Computed values

* NbRh$_{3}$Ti$_{2}$(110) surface (space group P4/mmm), film 4.1 angstroms in thickness: r2SCAN+SOC density of states within about 0.2 eV of the Fermi level 1.071 states/eV per atom